Calculations on cubic NaCl(100) on top of cubic AgCl(100) with r2SCAN+rVV10 yield a work per unit area to separate the interface into two free surfaces of 0.631 J/m^2, a shortest distance across the interface of 2.77 Å and an interface dipole (ID) of -0.618 eV.
Calculations on zinc-blende ZnTe(110) on top of trigonal BaMg₂Sb₂(0001) with r2SCAN+rVV10 yield a work per unit area to separate the interface into two free surfaces of 0.485 J/m^2, a shortest distance across the interface of 2.70 Å and an interface dipole (ID) of 0.874 eV.
Calculations on Fm-3m NaCl(100) on Fm-3m K2Te(110) with r2SCAN+rVV10 yield a work per unit area to separate the interface into two free surfaces of 0.268 J/m^2, a shortest distance across the interface of 3.13 Å and an interface dipole (ID) of -0.123 eV.
Calculations on trigonal MgBr₂(0001) on top of rhombohedral NaBiO₃(0001) with r2SCAN+rVV10 yield a work per unit area to separate the interface into two free surfaces of 0.218 J/m^2, a shortest distance across the interface of 2.91 Å and an interface dipole (ID) of 0.319 eV.
With r2SCAN+rVV10, we obtain for cubic CaS(100) on top of cubic MgSe(100) a work per unit area to separate the interface into two free surfaces of 1.08 J/m^2, a shortest distance across the interface of 2.71 Å and an interface dipole (ID) of -1.12 eV.
Calculations on cubic BaF₂(111) on top of orthorhombic RuSb₂(010), coincidence cell 3 with r2SCAN+rVV10 yield a work per unit area to separate the interface into two free surfaces of 0.216 J/m^2, a shortest distance across the interface of 2.16 Å and an interface dipole (ID) of -1.08 eV.
With r2SCAN+rVV10, we obtain for R3m MoS2(0001) on P-421m AgYTe2(100) a work per unit area to separate the interface into two free surfaces of 0.190 J/m^2, a shortest distance across the interface of 3.52 Å and an interface dipole (ID) of 0.177 eV.
With r2SCAN+rVV10, we obtain for monoclinic Al₂O₃(100) on top of cubic CrN(100) a work per unit area to separate the interface into two free surfaces of 2.79 J/m^2, a shortest distance across the interface of 1.98 Å and an interface dipole (ID) of -0.296 eV.